adsorbate-free W(110), surface W atom (bonded to 10 W, and to Cl of the adsorbate; level with the adsorbate-free surface's top heavy atom; one of 8 alike) beside the adsorbed product of the step MoCl4* → MoCl3* + Cl* (earlier: MoCl5 dissociates at its bond to Cl), adsorbate coverage of 0.88 per nm² by PBEsol ΔSCF on r2SCAN+rVV10 geometries (remark: its lab check passed, but had no case like this; the product may have lower forms) → core-level W 4f7/2 binding energy (from the Fermi level, calibrated to one measured line) 31.21 eV, core-level W 4f7/2 binding-energy shift (relative to the substrate's own line) -0.18 eV
β-Si<sub>3</sub>N<sub>4</sub>(0001) surface with 6.0 NH<sub>2</sub> and 6.0 NH groups per nm², W atom (in Cl4W; bonded to 4 Cl, and to N of the surface) of the adsorbed product of the step N-H* + WCl5 → N-WCl4* + HCl, adsorbate coverage of 0.67 per nm² by r2SCAN ΔSCF on r2SCAN+rVV10 geometries (remark: its lab check passed, but had no case like this; its calibration, in a metal, may not carry over; the product may have lower forms; about the mean of a spin-split line; less sure for a transition metal in a compound) → core-level W 4f7/2 binding energy (from the vacuum level of the adsorbate-free surface, calibrated to one measured line) 37.36 eV
adsorbate-free Mo(110), W atom (in Cl4W; bonded to 4 Cl, and to 3 Mo of the surface) of the adsorbed product of the step WCl5 → WCl4* + Cl*, adsorbate coverage of 0.89 per nm² by PBEsol ΔSCF on r2SCAN+rVV10 geometries (remark: its lab check passed, but had no case like this; its calibration, in a metal, may not carry over; the product may have lower forms; less sure for a transition metal in a compound) → core-level W 4f7/2 binding energy (from the Fermi level, calibrated to one measured line) 31.58 eV
orthorhombic Hf0.5Zr0.5O2 between W(001) electrodes with 6.0 more O per nm², W atom (bonded to 1 H at 1.86 Å, 2 O at 2.16 to 2.17 Å and 6 W at 2.66 to 3.41 Å; bonded to the added H; in the electrode's outer plane that the polarization points towards) at interstitial H (0.4 Å outside the electrode's outer plane that the polarization points towards) in a stack by LAK ΔSCF on r2SCAN geometries (remark: atoms' shifts narrowly missed their lab check; one small model of the interface; the stack has a lower, rebuilt form) → core-level W 4f7/2 binding energy (from the Fermi level, calibrated to one measured line) 31.33 eV, core-level W 4f binding-energy shift (relative to the mean line inside the electrode without the defect) 0.30 eV
monoclinic HfO<sub>2</sub>(010) sandwiched between W(110) electrodes with 5.6 additional O atoms/nm², W atom (bonded to 1 O at 2.05 Å and 10 W at 2.64 to 3.14 Å; in the electrode's outer plane) in a stack by LAK ΔSCF on r2SCAN geometries (remark: atoms' shifts narrowly missed their lab check; one small model of the interface) → core-level W 4f7/2 binding energy (from the Fermi level, calibrated to one measured line) 30.99 eV, core-level W 4f binding-energy shift (relative to the mean line inside the electrode) -0.16 eV
(101) surface of α-cristobalite SiO<sub>2</sub> with a single-silanol density of 4.9 nm⁻², W atom (in F4HW; bonded to H and 4 F, and to 2 O of the surface) of the adsorbed product of the step O-WF5* + Si2H6 → O-WHF4* + SiH2(SiH3)F (earlier: WF6 binds at O-H and loses F as HF), adsorbate coverage of 0.61 per nm² by PBEsol ΔSCF on r2SCAN+rVV10 geometries (remark: its lab check passed, but had no case like this; its calibration, in a metal, may not carry over; the product may have lower forms; less sure, as electrons probably drifted into a level that the hole pulls down; functionals disagree widely; less sure for a transition metal in a compound) → core-level W 4f7/2 binding energy (from the vacuum level of the adsorbate-free surface, calibrated to one measured line) 42.10 eV
W(110)/a-Al<sub>2</sub>O<sub>3</sub>/W(110) MIM structure with 6.2 added oxygen atoms per nm², W atom (bonded to 1 O at 2.27 Å, 8 W at 2.60 to 3.40 Å and 1 Al at 2.73 Å; in the electrode's outer plane) in a stack by PBEsol ΔSCF on r2SCAN geometries (remark: atoms' shifts narrowly missed their lab check; one small model of the interface; the stack has a lower, rebuilt form) → core-level W 4f7/2 binding energy (from the Fermi level, calibrated to one measured line) 30.99 eV, core-level W 4f binding-energy shift (relative to the mean line inside the electrode) -0.17 eV, initial-state part of the W 4f shift (relative to the mean line inside the electrode) -0.09 eV, final-state (screening) part of the W 4f shift (relative to the mean line inside the electrode) -0.08 eV
adsorbate-free Ir(111), W atom (bonded to 6 C) of intact adsorbed W(CO)6, adsorbate coverage of 0.98 per nm² by RPBE ΔSCF on r2SCAN+rVV10 geometries (remark: its lab check passed, but had no case like this; its calibration, in a metal, may not carry over; at best metastable, as a reacted form is lower; less sure for a transition metal in a compound) → core-level W 4f7/2 binding energy (from the Fermi level, calibrated to one measured line) 31.37 eV
adsorbate-free Rh(111), W atom (bonded to 6 F, and to Rh of the surface) of intact adsorbed WF6, adsorbate coverage of 1.01 per nm² by r2SCAN ΔSCF on r2SCAN+rVV10 geometries (remark: its lab check passed, but had no case like this; its calibration, in a metal, may not carry over; less sure for a transition metal in a compound) → core-level W 4f7/2 binding energy (from the Fermi level, calibrated to one measured line) 34.34 eV
gaseous tetrachlorooxotungsten (WOCl4), W atom (bonded to O and 4 Cl), isolated molecule by RPBE ΔSCF on r2SCAN+rVV10 geometries (remark: its lab check passed, but lacked some of these elements; its calibration, in a metal, may not carry over; functionals disagree widely; less sure for a transition metal in a compound) → core-level W 4f7/2 binding energy (from the vacuum level, calibrated to one measured line) 42.41 eV
bare CoSi2(111), ending in a Si-Co-Si trilayer, W atom (in Cl2W; bonded to 2 Cl, and to 4 Si and 3 Co of the surface) of reacted WCl5 (split into Cl2W (on Co and Si), 2 × Cl (on Si) and Cl (on Co and Si)), coverage 0.91 per nm² by r2SCAN ΔSCF on r2SCAN+rVV10 geometries (remark: its lab check passed, but had no case like this; its calibration, in a metal, may not carry over; other products may be lower; less sure for a transition metal in a compound) → core-level W 4f7/2 binding energy (from the Fermi level, calibrated to one measured line) 31.44 eV